formula, space group, functional, remark, result
LiFePb2O6, R3, r2SCAN+rVV10, -, formation enthalpy -1.36 eV/atom
Na2MnSnS4, I-4, PBE0, -, magnetic moment per atom 0.00 μB/atom
Be2SnGeP2As2, C2, HSE06, -, formation enthalpy -0.27 eV/atom
Ta4CN, C2/m, MS-PBEl, doubtful: it includes the strain energy of another functional's geometry, formation enthalpy -0.67 eV/atom
VCo3Ga2, P4/mmm, SOGGA, -, mean density of states in a window of roughly ±0.2 eV centred on EF 0.743 states/eV per atom; polycrystalline shear modulus in the Voigt-Reuss-Hill approximation 100.1 GPa; Hill Young's modulus EH 260.9 GPa; elastic constant C11 337.2 GPa; elastic constant C12 141.3 GPa; elastic constant C13 185.7 GPa
LuAlCl6, C2, r2SCAN+D3(BJ), doubtful, directional harmonic mean hole mass ⟨1/mh*⟩⁻¹ 1.783 mₑ
Hg8S6TeSe, Pm, PET-MAD-S 1.6 (machine-learned potential), -, polycrystalline shear wave velocity 1.313 km/s; Debye temperature (elastic) 146.1 K
B2CTe, I-42d, LDA, -, formation enthalpy 0.44 eV/atom
Hf6Ag5Au, Cmm2, HSE06, -, formation enthalpy -0.19 eV/atom
L21 MnIr2Ga, -, MS-B86bl, -, mean density of states in a window of roughly ±0.2 eV centred on EF 0.606 states/eV per atom; average Fermi velocity 3.039 10⁵ m/s; spin polarization near EF 92.41 %; largest atomic spin magnetic moment 3.560 Bohr magnetons
LaFe2Si, C2/m, r2SCAN+rVV10, -, cell volume per atom 18.6 A^3/atom
ZrVB4, Immm, r2SCAN, -, electron-phonon interaction constant lambda 0.352; electronic mean free path ℓ at 300 K 7.812 nm